Simulation summary

At the MACE-MPA-0 (machine-learned potential) level, cubic PbTiO3 (space group Pm-3m) (relaxed from Pm-3m) shows a ΔE (vs. P4mm phase) of 47.41 meV per atom.